Calculated properties

- zincite (ZnO), substitutional Mn impurity at the Zn site, charge +2, spin 3/2, about Cs symmetry, nucleus: Mn with 4 O at 1.77 to 1.82 Å, part of the defect and with the most spin: DD-PBE0 on HSE06 geometries (remark: transition-metal guests' couplings missed their lab check; the orbital term is left out, and may be large) ⁵⁵Mn isotropic hyperfine coupling constant -110 MHz, ⁵⁵Mn anisotropic hyperfine coupling b (A∥ = a + 2b) -27.6 MHz
- diamond cubic Si [Fd$\bar{3}$m], substitutional Mn, charge 0, spin 3/2, about C3v symmetry, nucleus: Mn with 4 Si at 2.42 to 2.48 Å, part of the defect and with the most spin: PBEsol on HSE06 geometries (remark: transition-metal guests' couplings missed their lab check; may be spin-contaminated; the orbital term is left out, and may be large) ⁵⁵Mn isotropic hyperfine coupling constant -32.0 MHz, ⁵⁵Mn anisotropic hyperfine coupling b (A∥ = a + 2b) 13.6 MHz